Calculated properties

HSE06 on r2SCAN+rVV10 geometries predicts that B-substituted AlN in the layered hexagonal phase, kept flat, with B at 16.7% cation-site occupancy (on a wurtzite-phase (0001) template at -3% epitaxial strain, single quasirandom Al₄₀B₈N₄₈ supercell) (remark: this method missed its lab check) has a computed band gap (counting any defect levels) of 4.3 eV.
DFT (PBEsol) gives monoclinic (P21/c) ZrO₂ with La on 12.5% and Ge on 6.25% of cation sites and compensating vacancies on 3.12% of O sites (stress-free, Zr₂₆La₄Ge₂O₆₂ SQS supercell, one configuration) (remark: not checked against measurements) a computed band gap (counting any defect levels) of 3.4 eV.
HSE06 on r2SCAN+rVV10 geometries predicts that P42/nmc-phase ZrO₂ whose cation sites are 6.25% Sr and whose O sites are 3.12% vacant, the vacancies compensating the dopant (film constrained in plane to the (111) net of the polar phase, biaxially strained by -2%, own lowest-energy orientation, alloy modeled by one Zr₃₀Sr₂O₆₂ SQS) (remark: not checked against measurements; the tetragonal cell is distorted, and is tetragonal only on average) has a computed band gap (counting any defect levels) of 5.6 eV.
DD-PBE0 on r2SCAN+rVV10 geometries gives rutile TiO2 ((110) film strained 25% of the way to the lattice of RhO2, space group Ima2) (remark: not checked against measurements; its symmetry isn't settled) a computed band gap of 3.0 eV.
HSE06 on r2SCAN+rVV10 geometries predicts that P42/nmc-phase Hf₀.₅Zr₀.₅O₂ whose cation sites are 3.12% Mg and whose O sites are 1.56% vacant, the vacancies compensating the dopant (film constrained in plane to the (001) net of the polar phase, biaxially strained by +1%, own lowest-energy orientation, alloy modeled by one Zr₁₆Hf₁₅MgO₆₃ SQS) (remark: not checked against measurements; the tetragonal cell is distorted, and is tetragonal only on average) has a computed band gap (counting any defect levels) of 5.6 eV.
r2SCAN+rVV10 gives Hf₀.₅Zr₀.₅O₂:Al (6.25 cat%) in the monoclinic P21/c phase with compensating V_O on 1.56% of sites (film constrained in plane to the (001) net of the polar phase, biaxially strained by -3%, own lowest-energy orientation, alloy modeled by one Hf₁₅Zr₁₅Al₂O₆₃ SQS) (remark: not checked against measurements) a computed band gap (counting any defect levels) of 4.2 eV.
DD-PBE0 on r2SCAN+rVV10 geometries predicts that anatase TiO2 with 1 Al for Ti and 1 interstitial Li in 16 formula units (lowest arrangement found, stress-free, space group C2) (remark: not checked against measurements) has a computed band gap of 3.6 eV.
HSE06 on r2SCAN+rVV10 geometries gives ZrO₂ (Pca2₁) ((111) growth plane, -3% biaxial strain) (remark: not checked against measurements) a computed band gap of 5.6 eV.
r2SCAN meta-GGA gives Hf₀.₅Zr₀.₅O₂ in the polar orthorhombic (Pca2₁) phase with anion-site N (3.12%) and compensating vacancies on 1.56% of the O sites (stress-free, Hf₁₆Zr₁₆O₆₁N₂ SQS supercell, one configuration) (remark: not checked against measurements) a computed band gap (counting any defect levels) of 3.7 eV.
HSE06 on r2SCAN+rVV10 geometries predicts that polar orthorhombic Hf₀.₅Zr₀.₅O₂ (space group 29) with cation-site Gd at 6.25% and compensating O vacancies on 1.56% of the O sublattice ((111)-oriented film at -2% biaxial strain, single Hf₁₅Zr₁₅Gd₂O₆₃ special quasirandom structure, lowest unconstrained polarization-switching path found for 32 formula units) (remark: 4f levels left out) has a computed band gap (at the transition state) of 4.8 eV.
DFT-LDA gives oxygen-deficient antipolar Pbca ZrO₂ with cation fractions of 12.5% Gd and 6.25% Ti compensated by vacancies at 3.12% of the oxygen positions (stress-free, Zr₂₆Gd₄Ti₂O₆₂ SQS supercell, one configuration) (remark: not checked against measurements; 4f levels left out) a computed band gap (counting any defect levels) of 2.8 eV.
HSE06 on r2SCAN+rVV10 geometries gives wz-AlN:Ca,Ti with 8.33% Ca and 8.33% Ti as percentages of all cation sites ((0001) layer biaxially strained by 0%, one Al₄₀Ca₄Ti₄N₄₈ quasirandom cell, no configurational averaging) (remark: this method missed its lab check) a computed band gap (counting any defect levels) of 3.0 eV.
HSE06 on r2SCAN+rVV10 geometries predicts that polar orthorhombic (Pca21) HfO2 with Co on 9.38% of the cation sites and compensating vacancies on 4.69% of the O sites (stress-free, one quasi-random Hf29Co3O61 cell, uniform polarization reversal through the tetragonal structure) has a computed band gap (at the transition state) of 3.8 eV.
HSE06 on r2SCAN+rVV10 geometries predicts that Pca2_1 Hf₀.₅Zr₀.₅O₂:(Gd,Sc) with 3.12% Gd and 3.12% Sc on the cation sublattice and 1.56% charge-compensating V_O on the O sublattice (stress-free, one SQS (Hf₁₅Zr₁₅GdScO₆₃), homogeneous switching, polar layers become spacers and spacers become polar) (remark: the band's highest image may be no saddle; another path to the same state is lower; 4f levels left out) has a computed band gap (at the transition state) of 5.0 eV.
HSE06 on r2SCAN+rVV10 geometries predicts that wurtzite AlN with Sc on 8.33% of the cation sites ((0001) film at +3% biaxial strain, one quasi-random Al44Sc4N48 cell) (remark: this method missed its lab check) has a computed band gap (counting any defect levels) of 4.8 eV.
r2SCAN+rVV10 gives rutile-type TiO₂ with 1 Sn substituted for Ti per 8 formula units (C2/m, cell relaxed at zero pressure) (remark: not checked against measurements) a computed band gap of 2.3 eV.
HSE06 on r2SCAN+rVV10 geometries predicts that rutile TiO2 with 6 Sn for Ti in 8 formula units (one quasi-random cell, stress-free, space group Cm) (remark: not checked against measurements) has a computed band gap of 3.8 eV.
HSE06 on r2SCAN+rVV10 geometries gives zinc blende GaN with B on 12.5% of the cation sites (stress-free, one quasi-random Ga42B6N48 cell) (remark: this method missed its lab check) a computed band gap (counting any defect levels) of 3.4 eV.
HSE06 on r2SCAN+rVV10 geometries gives calcium-doped TiO₂ anatase with interstitial hydrogen (1 Ca in place of Ti and 2 H_int in 16 formula units) (lowest-energy config. found, stress σ = 0, s.g. C2) (remark: not checked against measurements) a computed band gap of 3.7 eV.
HSE06 on r2SCAN+rVV10 geometries gives the polar Pca2₁ phase of ZrO₂ with 6.25 cat.% Y and 6.25 cat.% Nb ((001) layer under equibiaxial strain of -2%, one Zr₂₈Y₂Nb₂O₆₄ special quasi-random cell, domain-wall-free switching through Pbcm with oxygen displaced across the cation layers) a computed band gap (at the transition state) of 4.8 eV.
DFT (PBEsol) gives HfO₂:Sr (6.25 cat%) in the monoclinic P21/c phase with compensating V_O on 3.12% of sites (stress-free, Hf₃₀Sr₂O₆₂ SQS supercell, one configuration) (remark: not checked against measurements) a computed band gap (counting any defect levels) of 3.5 eV.
DFT-LDA gives zinc blende ZnO with Be on 8.33% of the cation sites (stress-free, one quasi-random Zn44Be4O48 cell) (remark: the same calculation in HSE06 missed its lab check) a computed band gap (counting any defect levels) of 1.0 eV.
HSE06 hybrid DFT predicts that tetragonal (P42/nmc) Hf0.5Zr0.5O2 with La on 3.12% of the cation sites, Y on 3.12% of the cation sites and compensating vacancies on 1.56% of the O sites (stress-free, one quasi-random Hf15Zr15LaYO63 cell) (remark: not checked against measurements; the tetragonal cell is distorted, and is tetragonal only on average) has a computed band gap (counting any defect levels) of 5.8 eV.
DFT-LDA predicts that ZnO (wurtzite), Cd content 16.7% of cation sites (stress-free, Zn₄₀Cd₈O₄₈ SQS supercell, one configuration) (remark: the same calculation in HSE06 missed its lab check) has a computed band gap (counting any defect levels) of 0.5 eV.
HSE06 hybrid DFT predicts that the tetragonal P42/nmc phase of Hf₀.₅Zr₀.₅O₂ with Si on 3.12% of the cation sublattice and charge-uncompensated vacancies on 1.56% of the O sublattice (stress-free, Zr₁₆Hf₁₅SiO₆₃ SQS supercell, one configuration) (remark: not checked against measurements) has a computed band gap (counting any defect levels) of 2.2 eV.
HSE06 on r2SCAN+rVV10 geometries gives the polar Pca2₁ phase of Hf₀.₅Zr₀.₅O₂ with 3.12 cat.% Gd and 3.12 cat.% Ta (cell relaxed to zero stress, single Hf₁₅Zr₁₅GdTaO₆₄ SQS, all units switched together through Pbcm, oxygen penetrating the cation planes) (remark: 4f levels left out) a computed band gap (at the transition state) of 5.3 eV.
HSE06 on r2SCAN+rVV10 geometries predicts that a parallel bilayer of ZrS2 on H-MoTe2 in AbA BcA stacking (stacking sequence read from the bottom up, capital letters denote anions, lattice-matched by strain) (remark: not checked against measurements) has a computed band gap of 0.2 eV.
HSE06 on r2SCAN+rVV10 geometries gives In-doped zinc-blende Ga₀.₇₅Sc₀.₂₅N (8.33% of cations replaced) (stress-free, Ga₃₂Sc₁₂In₄N₄₈ SQS supercell, one configuration) (remark: this method missed its lab check) a computed band gap (counting any defect levels) of 3.3 eV.
DD-PBE0 on r2SCAN+rVV10 geometries gives a superlattice built from repeated rutile TiO₂/HfO₂ (101) bilayers (layers alternately 2 and 1 cation planes thick, unstressed cell, SG P21/c) (remark: not checked against measurements; the rutile cell can't hold a distortion that may lower it) a computed band gap of 3.5 eV.
DFT (PBEsol) predicts that 6.25 cat.% La-doped tetragonal ZrO₂ (P42/nmc) with 1.56% compensating plus 3.12% uncompensated vacancies on the O sites (stress-free, Zr₃₀La₂O₆₁ SQS supercell, one configuration) (remark: not checked against measurements) has a computed band gap (counting any defect levels) of 0.9 eV.
HSE06 on r2SCAN+rVV10 geometries predicts that (Ga, Ta) co-doped anatase TiO₂ (1 Ga_Ti + 1 Ta_Ti in 8 f.u.) (lowest-energy configuration in the search, zero-stress geometry, symmetry P4̄2m) (remark: not checked against measurements) has a computed band gap of 3.8 eV.
HSE06 on r2SCAN+rVV10 geometries gives monoclinic ZrO₂ (P21/c) alloyed with La and Nb at 6.25% and 6.25% of the metal sites, respectively (film constrained in plane to the (001) net of the polar phase, biaxially strained by +2%, own lowest-energy orientation, alloy modeled by one Zr₂₈La₂Nb₂O₆₄ SQS) (remark: not checked against measurements) a computed band gap (counting any defect levels) of 4.6 eV.